{"compound": "4.5×10²⁰ cm⁻³ B-doped SiC (polytype 3C, F-43m, Si-site dopant fraction 0.926%)", "system": "neutral dopants in a periodic supercell, undoped r2SCAN lattice parameters, without SOC", "method": "r2SCAN meta-GGA", "remark": "not checked against measurements", "Fermi velocity relative to that of the undoped band, corrected for supercell zone folding": 0.97, "spectral weight retained by the unfolded band at EF [%]": 86, "B-projected weight of the band at EF [%]": 1.2, "contribution of the replaced host atom to the band at the Fermi surface before doping [%]": 0.3}